{"formula": "intermetallic Ba3Cu9Zn2", "sg": "Immm, No. 71", "xc": "r2SCAN meta-GGA", "reflectance at 450 nm [%]": 50, "reflectance at 550 nm [%]": 57, "reflectance at 633 nm [%]": 63, "reflectance at 650 nm [%]": 65}
{"formula": "intermetallic Sc2NiPdGa4", "sg": "Amm2, No. 38", "xc": "r2SCAN meta-GGA", "reflectance at 450 nm [%]": 48, "reflectance at 550 nm [%]": 51, "reflectance at 633 nm [%]": 54, "reflectance at 650 nm [%]": 54}
{"formula": "intermetallic ScCuAl", "sg": "P-62m, No. 189", "xc": "r2SCAN meta-GGA", "reflectance at 450 nm [%]": 58, "reflectance at 550 nm [%]": 54, "reflectance at 633 nm [%]": 54, "reflectance at 650 nm [%]": 55}
{"formula": "Ir2ZrIn", "sg": "I4/mmm", "xc": "r2SCAN meta-GGA", "reflectance at 450 nm [%]": 53, "reflectance at 550 nm [%]": 49, "reflectance at 633 nm [%]": 50, "reflectance at 650 nm [%]": 52}
{"formula": "intermetallic Mg6Cu6Zn", "sg": "P6/mmm, No. 191", "xc": "r2SCAN meta-GGA", "reflectance at 450 nm [%]": 80, "reflectance at 550 nm [%]": 81, "reflectance at 633 nm [%]": 81, "reflectance at 650 nm [%]": 81}
{"formula": "intermetallic YCuGa2", "sg": "R-3m, No. 166", "xc": "r2SCAN meta-GGA", "reflectance at 450 nm [%]": 39, "reflectance at 550 nm [%]": 41, "reflectance at 633 nm [%]": 46, "reflectance at 650 nm [%]": 47}
{"formula": "EuRh2P2 (europium rhodium phosphide)", "sg": "I4/mmm, No. 139", "xc": "r2SCAN meta-GGA", "reflectance at 450 nm [%]": 47, "reflectance at 550 nm [%]": 49, "reflectance at 633 nm [%]": 52, "reflectance at 650 nm [%]": 52}
{"formula": "TaNb12In3", "sg": "Pmmm", "xc": "r2SCAN meta-GGA", "reflectance at 450 nm [%]": 56, "reflectance at 550 nm [%]": 59, "reflectance at 633 nm [%]": 61, "reflectance at 650 nm [%]": 62}
{"formula": "ScHf2Ru3", "sg": "P-3m1", "xc": "r2SCAN meta-GGA", "reflectance at 450 nm [%]": 44, "reflectance at 550 nm [%]": 48, "reflectance at 633 nm [%]": 53, "reflectance at 650 nm [%]": 54}
{"formula": "intermetallic BaYPt10", "sg": "Pmmm, No. 47", "xc": "r2SCAN meta-GGA", "reflectance at 450 nm [%]": 59, "reflectance at 550 nm [%]": 64, "reflectance at 633 nm [%]": 65, "reflectance at 650 nm [%]": 65}
{"formula": "La3Pt2Si2N3", "sg": "I4/mmm", "xc": "r2SCAN meta-GGA", "reflectance at 450 nm [%]": 30, "reflectance at 550 nm [%]": 31, "reflectance at 633 nm [%]": 27, "reflectance at 650 nm [%]": 26}
{"formula": "LaSbTe", "sg": "Pnma, No. 62", "xc": "r²SCAN+rVV10", "reflectance at 450 nm [%]": 40, "reflectance at 550 nm [%]": 33, "reflectance at 633 nm [%]": 40, "reflectance at 650 nm [%]": 42}